First-principles data

According to r²SCAN, TiV2Mo6 (C2/m) has a states at the Fermi level per eV per atom of its element (Ti 3d) of 0.67, a states at the Fermi level per eV per atom of its element (V 3d) of 0.93 and a states at the Fermi level per eV per atom of its element (Mo 4d) of 0.35. At the r²SCAN level, tetragonal CaCuGe3 (I4mm) shows a states at the Fermi level per eV per atom of its element (Ca 3d) of 0.12, a states at the Fermi level per eV per atom of its element (Cu 3d) of 0.069, a states at the Fermi level per eV per atom of its element (Ge 4s) of 0.045 and a states at the Fermi level per eV per atom of its element (Ge 4p) of 0.23. At the r²SCAN level, orthorhombic AmPN3 (C2221) shows a states at the Fermi level per eV per atom of its element (Am 6d) of 0.021, a states at the Fermi level per eV per atom of its element (Am 5f) of 0.36, a states at the Fermi level per eV per atom of its element (P 3p) of 0.005 and a states at the Fermi level per eV per atom of its element (N 2p) of 0.052. At the r²SCAN level, monoclinic ScTiMo2C3 (Cm) shows a states at the Fermi level per eV per atom of its element (Sc 3d) of 0.28, a states at the Fermi level per eV per atom of its element (Ti 3d) of 0.58, a states at the Fermi level per eV per atom of its element (Mo 4d) of 0.59 and a states at the Fermi level per eV per atom of its element (C 2p) of 0.12.